Mg0.625Cr0.375O [Fm-3m], random alloy / DFT (r2SCAN) (remark: The cell didn't keep the structure that is given, since it was strained by 7%, so its values are those of a distorted form) / average length of the magnesium–oxygen bonds in this structure: 2.13 angstrom / average length of the chromium–oxygen bonds in this structure: 2.21 angstrom
Sr(PtₓCu₁₋ₓ)₂Sb₂ (x = 0.75) [#129], random substitutional alloy / DFT (r2SCAN) (remark: The cell didn't keep the structure that is given, since the atoms of one kind of site moved 0.30 Å together, so its values are those of a distorted form) / average length of the platinum–antimony bonds in this structure: 2.70 angstrom / average length of the copper–antimony bonds in this structure: 2.68 angstrom
SrAgₓCu₁₋ₓSF (x = 0.5) [#129], random substitutional alloy / DFT (r2SCAN) (remark: The cell didn't keep the structure that is given, since its atoms moved up to 1.3 Å from their sites and the atoms of one kind of site moved 0.43 Å together, so its values are those of a distorted form) / average interatomic distance between bonded Ag atoms: 3.07 angstrom / average length of the silver–copper bonds in this structure: 3.08 angstrom / average length of the silver–sulfur bonds in this structure: 2.75 angstrom / average interatomic distance between bonded Cu atoms: 2.74 angstrom / average length of the copper–sulfur bonds in this structure: 2.76 angstrom
As₂S₁.₈₇₅O₁.₁₂₅ [#14], random substitutional alloy / r2SCAN+rVV10 (remark: The cell didn't keep the structure that is given, since its atoms moved up to 1.7 Å from their sites and it was strained by 7%, so its values are those of a distorted form) / average length of the arsenic–sulfur bonds in this structure: 2.27 angstrom / average length of the arsenic–oxygen bonds in this structure: 1.81 angstrom
SrHfₓRu₁₋ₓO₃ (x = 0.5) [#140], random substitutional alloy / DFT (r2SCAN) (remark: The cell didn't keep the structure that is given, since the atoms of one kind of site moved 0.26 Å together, so its values are those of a distorted form) / average length of the hafnium–oxygen bonds in this structure: 2.06 angstrom / average length of the ruthenium–oxygen bonds in this structure: 2.00 angstrom
MgₓCu₁₋ₓWO₄ (x = 0.25) [#13], random substitutional alloy / DFT (r2SCAN) (remark: The cell didn't keep the structure that is given, since it was strained by 6%, so its values are those of a distorted form) / average length of the magnesium–oxygen bonds in this structure: 2.11 angstrom / average length of the copper–oxygen bonds in this structure: 2.10 angstrom
(BiₓAu₁₋ₓ)₂Se₃ (x = 0.639) [#166], random substitutional alloy / r2SCAN+rVV10 (remark: The cell didn't keep the structure that is given, since its atoms moved up to 1.1 Å from their sites, so its values are those of a distorted form; Its Au was calculated without spin, though such an ion may have a moment. In our three tests the state with spin was the lower, so these values may be a wrong state's) / average length of the bismuth–selenium bonds in this structure: 3.00 angstrom / average length of the gold–selenium bonds in this structure: 2.84 angstrom
PbₓGe₁₋ₓTe (x = 0.257) [#225], random substitutional alloy / r2SCAN+rVV10 (remark: The cell didn't keep the structure that is given, since the atoms of one kind of site moved 0.17 Å together, so its values are those of a distorted form) / average length of the lead–tellurium bonds in this structure: 3.20 angstrom / average length of the germanium–tellurium bonds in this structure: 3.07 angstrom
Re₁₋ₓHfₓ (x = 0.25) [#194], random substitutional alloy / DFT (r2SCAN) (remark: The cell didn't keep the structure that is given, since the atoms of one kind of site moved 0.42 Å together, its atoms lie 0.40 Å (rms) from their sites and it was strained by 11%, so its values are those of a distorted form) / average interatomic distance between bonded Re atoms: 2.88 angstrom / average length of the rhenium–hafnium bonds in this structure: 2.90 angstrom / average interatomic distance between bonded Hf atoms: 2.97 angstrom
Cd0.875Sn0.125Se [P63mc], random alloy / r2SCAN+rVV10 (remark: The cell didn't keep the structure that is given, since its atoms moved up to 0.9 Å from their sites, so its values are those of a distorted form) / average length of the cadmium–selenium bonds in this structure: 2.65 angstrom / average length of the tin–selenium bonds in this structure: 2.84 angstrom
InₓSb₁₋ₓP (x = 0.745) [#216], random substitutional alloy / r2SCAN+rVV10 (remark: The cell didn't keep the structure that is given, since its atoms moved up to 1.5 Å from their sites, so its values are those of a distorted form) / average length of the indium–phosphorus bonds in this structure: 2.57 angstrom / average length of the antimony–phosphorus bonds in this structure: 2.70 angstrom
Lu2Ti1.8Sn0.2O7 [Fd-3m], random alloy / DFT (r2SCAN) (remark: The cell didn't keep the structure that is given, since the atoms of one kind of site moved 0.20 Å together, so its values are those of a distorted form) / average length of the titanium–oxygen bonds in this structure: 1.95 angstrom / average length of the tin–oxygen bonds in this structure: 2.04 angstrom
Mo(Te₁₋ₓOₓ)₂ (x = 0.0665) [#194], random substitutional alloy / r2SCAN+rVV10 (remark: The cell didn't keep the structure that is given, since its atoms moved up to 0.9 Å from their sites, so its values are those of a distorted form) / average length of the molybdenum–tellurium bonds in this structure: 2.72 angstrom / average length of the molybdenum–oxygen bonds in this structure: 2.07 angstrom
(BiₓAu₁₋ₓ)₂Se₃ (x = 0.9445) [#166], random substitutional alloy / r2SCAN+rVV10 (remark: The cell didn't keep the structure that is given, since its atoms moved up to 1.3 Å from their sites, so its values are those of a distorted form; Its Au was calculated without spin, though such an ion may have a moment. In our three tests the state with spin was the lower, so these values may be a wrong state's) / average length of the bismuth–selenium bonds in this structure: 2.96 angstrom / average length of the gold–selenium bonds in this structure: 3.25 angstrom
Zn0.629Pb0.371Te [F-43m], random alloy / r2SCAN+rVV10 (remark: The cell didn't keep the structure that is given, since its atoms moved up to 1.3 Å from their sites and it was strained by 11%, so its values are those of a distorted form) / average length of the zinc–tellurium bonds in this structure: 2.66 angstrom / average length of the lead–tellurium bonds in this structure: 3.13 angstrom
ZrₓPo₁₋ₓO₂ (x = 0.257) [#225], random substitutional alloy / DFT (r2SCAN) (remark: The cell didn't keep the structure that is given, since its atoms moved up to 0.9 Å from their sites, so its values are those of a distorted form) / average length of the zirconium–oxygen bonds in this structure: 2.31 angstrom / average length of the polonium–oxygen bonds in this structure: 2.45 angstrom
(GaₓRh₁₋ₓ)₂Se₃ (x = 0.625) [#9], random substitutional alloy / DFT (r2SCAN) (remark: The cell didn't keep the structure that is given, since its atoms moved up to 0.9 Å from their sites, so its values are those of a distorted form) / average length of the gallium–selenium bonds in this structure: 2.43 angstrom / average length of the rhodium–selenium bonds in this structure: 2.41 angstrom
SrₓBa₁₋ₓBi₂Ta₂O₉ (x = 0.75) [#139], random substitutional alloy / DFT (r2SCAN) (remark: The cell didn't keep the structure that is given, since the atoms of one kind of site moved 0.44 Å together, so its values are those of a distorted form) / average length of the strontium–oxygen bonds in this structure: 2.76 angstrom / average length of the barium–oxygen bonds in this structure: 2.80 angstrom
ZrₓPo₁₋ₓO₂ (x = 0.486) [#225], random substitutional alloy / DFT (r2SCAN) (remark: The cell didn't keep the structure that is given, since its atoms moved up to 0.9 Å from their sites, so its values are those of a distorted form) / average length of the zirconium–oxygen bonds in this structure: 2.31 angstrom / average length of the polonium–oxygen bonds in this structure: 2.43 angstrom
Ga1.5As0.5O3 [C2/m], random alloy / DFT (r2SCAN) (remark: The cell didn't keep the structure that is given, since its atoms moved up to 1.1 Å from their sites, so its values are those of a distorted form) / average length of the gallium–oxygen bonds in this structure: 1.97 angstrom / average length of the arsenic–oxygen bonds in this structure: 2.16 angstrom
CdₓPb₁₋ₓS (x = 0.75) [#186], random substitutional alloy / r2SCAN+rVV10 (remark: The cell didn't keep the structure that is given, since its atoms moved up to 1.5 Å from their sites, so its values are those of a distorted form) / average length of the cadmium–sulfur bonds in this structure: 2.54 angstrom / average length of the lead–sulfur bonds in this structure: 2.85 angstrom
BₓPd₁₋ₓN (x = 0.967) [#194], random substitutional alloy / r2SCAN+rVV10 (remark: The cell didn't keep the structure that is given, since its atoms moved up to 1.3 Å from their sites, the atoms of one kind of site moved 0.32 Å together and it was strained by 11%, so its values are those of a distorted form) / average length of the boron–nitrogen bonds in this structure: 1.45 angstrom / average length of the palladium–nitrogen bonds in this structure: 1.99 angstrom
SrₓBa₁₋ₓTiO₃ (x = 0.238) [#221], random substitutional alloy / DFT (r2SCAN) (remark: The cell didn't keep the structure that is given, since the atoms of one kind of site moved 0.12 Å together, so its values are those of a distorted form) / average length of the strontium–oxygen bonds in this structure: 2.80 angstrom / average length of the barium–oxygen bonds in this structure: 2.84 angstrom
Ge0.633Ru0.367Te [R3m], random alloy / r2SCAN+rVV10 (remark: The cell didn't keep the structure that is given, since its atoms moved up to 1.5 Å from their sites, so its values are those of a distorted form) / average length of the germanium–tellurium bonds in this structure: 3.06 angstrom / average length of the ruthenium–tellurium bonds in this structure: 2.81 angstrom
Si₂.₂₂₂Te₀.₇₇₈N₄ [#1], random substitutional alloy / DFT (r2SCAN) (remark: The cell didn't keep the structure that is given, since its atoms moved up to 2.0 Å from their sites and the atoms of one kind of site moved 0.86 Å together, so its values are those of a distorted form) / average length of the silicon–nitrogen bonds in this structure: 1.77 angstrom / average length of the tellurium–nitrogen bonds in this structure: 2.25 angstrom
V0.625Ti0.375O2 [Pmma], random alloy / r2SCAN+U (remark: The cell didn't keep the structure that is given, since the atoms of one kind of site moved 0.15 Å together, so its values are those of a distorted form) / average length of the vanadium–oxygen bonds in this structure: 1.94 angstrom / average length of the titanium–oxygen bonds in this structure: 1.96 angstrom
Pb0.756Zn0.244Se [Fm-3m], random alloy / r2SCAN+rVV10 (remark: The cell didn't keep the structure that is given, since its atoms moved up to 1.0 Å from their sites, so its values are those of a distorted form) / average length of the lead–selenium bonds in this structure: 3.09 angstrom / average length of the zinc–selenium bonds in this structure: 2.94 angstrom
Ga0.625Mo0.375P [F-43m], random alloy / DFT (r2SCAN) (remark: The cell didn't keep the structure that is given, since its atoms lie 0.36 Å (rms) from their sites, so its values are those of a distorted form) / average length of the gallium–phosphorus bonds in this structure: 2.37 angstrom / average length of the molybdenum–phosphorus bonds in this structure: 2.41 angstrom
Hf(Se₁₋ₓOₓ)₂ (x = 0.074) [#164], random substitutional alloy / r2SCAN+rVV10 (remark: The cell didn't keep the structure that is given, since its atoms moved up to 0.9 Å from their sites, so its values are those of a distorted form) / average length of the hafnium–selenium bonds in this structure: 2.67 angstrom / average length of the hafnium–oxygen bonds in this structure: 2.11 angstrom
InₓSb₁₋ₓP (x = 0.636) [#216], random substitutional alloy / r2SCAN+rVV10 (remark: The cell didn't keep the structure that is given, since its atoms moved up to 1.6 Å from their sites, so its values are those of a distorted form) / average length of the indium–phosphorus bonds in this structure: 2.57 angstrom / average length of the antimony–phosphorus bonds in this structure: 2.70 angstrom
Se0.875Fe0.125O2 [P42/mbc], random alloy / r2SCAN+rVV10 (remark: The cell didn't keep the structure that is given, since its atoms moved up to 1.5 Å from their sites and it was strained by 6%, so its values are those of a distorted form) / average length of the selenium–oxygen bonds in this structure: 1.78 angstrom / average length of the iron–oxygen bonds in this structure: 1.86 angstrom
PbₓGe₁₋ₓTe (x = 0.371) [#225], random substitutional alloy / r2SCAN+rVV10 (remark: The cell didn't keep the structure that is given, since the atoms of one kind of site moved 0.16 Å together, so its values are those of a distorted form) / average length of the lead–tellurium bonds in this structure: 3.22 angstrom / average length of the germanium–tellurium bonds in this structure: 3.08 angstrom